La<sub>2</sub>Ir<sub>2</sub>Al(1 1 -1) (C2/c)
functional: RPBE
remark: on (11−1), nearest to Ir
energy of N2's fragments side by side in RPBE: -0.16 eV

poitevinite (CuSO<sub>4</sub>·H<sub>2</sub>O)
functional: r2SCAN
largest atomic moment: 0.72 μB
magnetisation: 0.00 T
lead of parallel spins over the best other order: -2 meV per magnetic atom

Sc<sub>3</sub>HfP<sub>4</sub>(0 1 0) (Cmmm)
functional: r2SCAN
surface energy: 0.87 J/m2

Lu<sub>3</sub>TaO<sub>7</sub> (P1)
functional: HSE06
calculated band gap: 5.14 eV

La<sub>4</sub>Pd<sub>2</sub>ThTe<sub>8</sub> (C2)
functional: r2SCAN+rVV10
bulk modulus: 53 GPa

Pb<sub>9</sub>Nb<sub>5</sub>Se<sub>19</sub> (Amm2), nonmagnetic calculation
functional: r2SCAN+rVV10
energy of formation: -0.78 eV/atom

Sc<sub>6</sub>CrO<sub>12</sub> (R-3)
functional: r2SCAN
bulk modulus: 179 GPa

Hf<sub>2</sub>Pd<sub>5</sub>Au (P4/mmm)
functional: r2SCAN
shear modulus: 36 GPa
Young's modulus: 102 GPa